Calculated properties

melt-quenched amorphous Ge₈Se₉₂ (at.%)
functional: r²SCAN with HSE06's shift
remark: a learned potential made the glass
refractive index at 1550 nm: 2.578

amorphous Ge32As18Te28Se22
functional: r²SCAN+rVV10
remark: a learned potential made the glass
density ρ: 5.020 g/cc
tensile modulus: 24.3 GPa
average number of nearest neighbors per atom: 2.81
mean nearest-neighbour bond distance: 2.538 Å
formation energy E_f: -0.0135 eV/atom

melt-quenched amorphous (Nb₂O₅)₀.₄₁(La₂O₃)₀.₃₉(Al₂O₃)₀.₂
functional: DFT (r2SCAN)
remark: a learned potential made the glass
DC dielectric constant: 19.1

melt-quenched amorphous (HfO₂)₀.₇₈(Al₂O₃)₀.₂₂
functional: r²SCAN with HSE06's shift
remark: a learned potential made the glass
calculated E_Tauc: 5.60 eV
refractive index at 633 nm: 1.970

melt-quenched amorphous Ge₉As₉Te₈₂ (at.%)
functional: DFT (r2SCAN)
remark: a learned potential made the glass
DC dielectric constant: 32.6

Hf$_{0.92}$La$_{0.08}$O$_{1.96}$ glass
functional: r²SCAN+rVV10
remark: a learned potential made the glass
density ρ: 9.317 g/cc
tensile modulus: 151 GPa
average number of nearest neighbors per cation: 6.67
mean nearest-neighbour bond distance: 2.151 Å
formation energy E_f: -3.74 eV/atom

melt-quenched amorphous Si₃₃Te₆Se₆₁ (at.%)
functional: r²SCAN with HSE06's shift
remark: a learned potential made the glass; this method failed a lab check: Tauc gap, between like materials
calculated E_Tauc: 2.35 eV

amorphous Sn50Ge30Zn20 oxide
functional: r²SCAN+rVV10
remark: a learned potential made the glass
density ρ: 5.842 g/cc
tensile modulus: 110 GPa
average number of nearest neighbors per cation: 5.27
mean nearest-neighbour bond distance: 1.990 Å
formation energy E_f: -1.70 eV/atom

amorphous Sn54Zn26Mg20 oxide
functional: r²SCAN with HSE06's shift
remark: a learned potential made the glass
refractive index at 633 nm: 2.008

a-Fe₃₉Co₂₁Y₁₅B₂₅ (at.%)
functional: DFT (r2SCAN)
remark: a learned potential made the glass
density ρ: 6.502 g/cc
average number of nearest neighbors per atom: 11.4
mean nearest-neighbour bond distance: 2.574 Å
formation energy E_f: -0.0518 eV/atom

melt-quenched amorphous Ge₂₆Te₁₈Se₅₆ (at.%)
functional: r²SCAN+rVV10
remark: a learned potential made the glass
density ρ: 4.448 g/cc
tensile modulus: 14.9 GPa
average number of nearest neighbors per atom: 2.54
mean nearest-neighbour bond distance: 2.442 Å
formation energy E_f: -0.119 eV/atom

melt-quenched amorphous Ge₂₂Te₃₉Se₃₉ (at.%)
functional: DFT (r2SCAN)
remark: a learned potential made the glass
DC dielectric constant: 14.6